A neutral Pd vacancy in PdNi2 (space group P-3m1) (27-atom cell, Ni-rich) was studied in SevenNet-0 (machine-learned potential), where its formation energy equals 1.1 eV. NbSi3C4 (space group P3m1) was studied in vdW-DF-C09, where its N(E) within ~0.4 eV of EF equals 0.309 states/eV per atom.